DFT results

compound  space group  case  method  result
purple plague  Fm-3m  with the lattice vectors of AuIn2  GGA-PBEsol  mean distance to the nearest neighbour 2.829 Å; mean distance from the Al site to its 4 nearest neighbours 2.829 Å
SnSi3  Fmm2  +1% biaxial strain in the (001) plane, other dimensions held  r²SCAN  mean distance to the nearest neighbour 2.432 Å; shortest distance from Si to its first shell of neighbours 2.386 Å; longest distance from Si to its first shell of neighbours 2.641 Å